IrB, (11-20) film, about 14 Å thick, with Rh for the outermost Ir by DFT-PBEsol => theoretical band gap 0.00 eV
Fe4Pd4Ni (001) surface (I4/mmm), 3.6 Å thick film by r²SCAN+rVV10 => theoretical band gap 0.00 eV
Sn2Mo2S5Se3 (Cm) by TM => theoretical band gap 0.34 eV
CdSnSCl2 (Cmcm), 2D sheet, 2-layer slab by DFT-r2SCAN => theoretical band gap 3.04 eV [measured: bulk CdSnSCl2 (orthorhombic): band gap = 2.87 eV]